Task: estimate the r2SCAN with HSE06's shift result for amorphous germanium-arsenic-antimony-tellurium (47 at.% Ge, 14 at.% As, 8 at.% Sb and 31 at.% Te) (remark: a learned potential made the glass).
Answer: index of refraction (n) for 1550 nm light 4.849

Q: What does r2SCAN+rVV10 give for amorphous Al60Si27Ca13 oxide (remark: a learned potential made the glass)?
A: The density (d) is 2.813 g/cm³, the Young's modulus (Y) is 100 GPa, the average coordination number of the cations is 4.61, the mean bond distance is 1.876 Å and the formation energy E$_{f}$ is -3.17 eV/atom.

Q: What does r2SCAN with HSE06's shift give for amorphous Si$_{31.9}$Ca$_{7.5}$O$_{39.4}$N$_{21.2}$ (remark: a learned potential made the glass)?
A: The calculated Tauc gap is 5.32 eV and the index of refraction (n) for 633 nm light is 1.703.

Q: What does r2SCAN with HSE06's shift give for amorphous Al$_{33.3}$B$_{11.1}$O$_{34}$N$_{21.7}$ (remark: a learned potential made the glass)?
A: The calculated Tauc gap is 4.86 eV and the index of refraction (n) for 633 nm light is 1.786.

Q: What does r2SCAN give for amorphous zirconium-titanium-aluminum (65 at.% Zr, 19 at.% Ti and 16 at.% Al) (remark: a learned potential made the glass)?
A: The density (d) is 5.746 g/cm³, the ⟨CN⟩ is 12.2, the mean bond distance is 3.092 Å and the formation energy E$_{f}$ is -0.0369 eV/atom.

Task: estimate the HSE06 result for amorphous arsenic-tellurium-selenium (19 at.% As, 48.6 at.% Te and 32.4 at.% Se) (remark: a learned potential made the glass).
Answer: calculated electronic gap not counting tail states 1.49 eV

Q: What does r2SCAN give for amorphous iron-cobalt-boron (39 at.% Fe, 38 at.% Co and 23 at.% B) (remark: a learned potential made the glass)?
A: The density (d) is 7.757 g/cm³, the ⟨CN⟩ is 12.2, the mean bond distance is 2.424 Å and the formation energy E$_{f}$ is -0.00285 eV/atom.

Task: estimate the r2SCAN+rVV10 result for amorphous Al-Hf-Si-O (cation ratio Al:Hf:Si = 40:36:24) (remark: a learned potential made the glass).
Answer: density (d) 5.455 g/cm³, Young's modulus (Y) 122 GPa, average coordination number of the cations 4.98, mean bond distance 1.906 Å and formation energy E$_{f}$ -3.32 eV/atom